Computed values

formula  space group  theory  formation energy [eV per atom]  measured
spinel-type potassium tetracyanomercurate  -  r2SCAN+rVV10, corrected for spin-orbit coupling  -0.01  formation enthalpy = -32.2 kJ/mol
α-molybdenum trioxide  Pnma  PET-MAD (a learned potential that was trained on r2SCAN), at its own relaxed structure and not DFT's  -2.03  formation enthalpy = -1.955 eV/atom (orthorhombic MoO3 type, 298 K)